DFT results

With DD-r2SCAN, we obtain for Ga on Mg's site in MgO [Fm-3m] (net spin 0 μB at charge +1 and 1 μB at charge 0) (remark: one charge is never the lowest (negative U); such values missed their lab check) an E_abs for electron photoemission to the conduction band from q = 0 (vertical) of 3.34 eV and a classical (Franck-Condon) emission energy for radiative hole capture at charge 0 of 5.28 eV. With harmonic transition-state theory on RPBE//rev-vdW-DF2, we obtain for H elimination from adsorbed cyclo[C(CH2)CHCHCHCH] to cyclo[C(CH2)CCHCHCH]* and H* on the D0₂₃-ZrAl3(110) surface terminated by Al a log10 kf(200 °C) in s⁻¹ of -1.0, a log10 kf(300 °C) in s⁻¹ of 1.3, a log10 kf(400 °C) in s⁻¹ of 3.0, a common logarithm of the rate constant of the back reaction in s⁻¹ per site, at 300 °C and unit coverages of 6.0 and a log10 of the probability of reaction per surface impingement from the gas at 300 °C of -7.4.